We ran the Bethe-Salpeter equation (on r²SCAN's bands) on BaSrNi2O6 [P-6m2] and found that its total oscillator strength of the first bright excitonic transition is 0.21 per nm³, its exciton singlet–triplet splitting is 393.2 meV, its lowest bright exciton oscillator strength for optimally polarised light is 0.6 per nm³, its BSE binding energy of the lowest singlet exciton is 1.297 eV, its first bright exciton energy above S$_{1}$ is 511 meV and its energy spacing from the lowest singlet exciton (S$_{1}$) to the first nondark one is 511 meV. When ZnZrNb$_{2}$O$_{8}$ (zinc zirconium niobium oxide) [#3] is calculated with the Bethe-Salpeter equation (on r²SCAN's bands), the total oscillator strength of the first bright excitonic transition is 0.28 per nm³, the exciton singlet–triplet splitting is 74.6 meV, the lowest bright exciton oscillator strength for optimally polarised light is 0.9 per nm³, the BSE binding energy of the lowest singlet exciton is 0.721 eV, the first bright exciton energy above S$_{1}$ is 0.000 meV and the energy spacing from the lowest singlet exciton (S$_{1}$) to the first nondark one is 0.000 meV. We ran the Bethe-Salpeter equation (on r²SCAN's bands) on NbOCl$_{3}$ (niobium oxytrichloride) [#113] and found that its total oscillator strength of the first bright excitonic transition is 0.50 per nm³, its exciton singlet–triplet splitting is 376.4 meV, its lowest bright exciton oscillator strength for optimally polarised light is 0.8 per nm³, its BSE binding energy of the lowest singlet exciton is 1.765 eV and its first bright exciton energy above S$_{1}$ is 413 meV. We ran the Bethe-Salpeter equation (on r²SCAN's bands) on Rb2TlAsF6 [Fm-3m] and found that its total oscillator strength of the first bright excitonic transition is 2.43 per nm³, its BSE binding energy of the lowest singlet exciton is 0.419 eV and its first bright exciton energy above S$_{1}$ is 0.000 meV. We ran the Bethe-Salpeter equation (on r²SCAN's bands) on CdB21N21 [P3] and found that its total oscillator strength of the first bright excitonic transition is 2.09 per nm³, its exciton singlet–triplet splitting is 1697.5 meV, its lowest bright exciton oscillator strength for optimally polarised light is 3.1 per nm³, its BSE binding energy of the lowest singlet exciton is 1.169 eV, its first bright exciton energy above S$_{1}$ is 0.000 meV and its energy spacing from the lowest singlet exciton (S$_{1}$) to the first nondark one is 0.000 meV. When K2Ga2Sb2O7 [P-3m1] is calculated with the Bethe-Salpeter equation (on r²SCAN's bands), the total oscillator strength of the first bright excitonic transition is 4.31 per nm³, the exciton singlet–triplet splitting is 646.4 meV, the lowest bright exciton oscillator strength for optimally polarised light is 6.5 per nm³, the BSE binding energy of the lowest singlet exciton is 1.044 eV and the first bright exciton energy above S$_{1}$ is 0.000 meV.